Computed values

HfZrPdS6 (space group P1, no. 1) by DFT-LDA (remark: doubtful: it includes the strain energy of another functional's geometry) => ΔH_mix relative to Zr2PdS6 (P-1) and Hf2PdS6 (P-1) 0.920 meV/atom